DFT results

formula  space group  theory  result
LaCu2ZnAl  #119  r²SCAN  volume-normalized absorption cross section of a small nanosphere in water (400–700 nm) 24 μm²/μm³; volume-normalized absorption cross section of a small nanosphere in water (700–1350 nm) 4.8 μm²/μm³
Sr2SiTe2S2  #11  r2SCAN+rVV10  mean net atomic charge of Sr from Bader analysis 1.54 e; mean net atomic charge of Si from Bader analysis 1.87 e; mean net atomic charge of Te from Bader analysis -1.01 e; mean net atomic charge of S from Bader analysis -1.46 e
LaCeCuS4  P21/m  r²SCAN  Js 0.064 T; spin polarization ratio at the Fermi level 72 %
BaNdReN4  P21/m  r2SCAN shifted to the HSE06 gap  n (E ∥ b, λ = 589 nm) 2.44; refractive index n for 589 nm light polarised normal to (001) 2.46; n (E ∥ a, λ = 589 nm) 2.55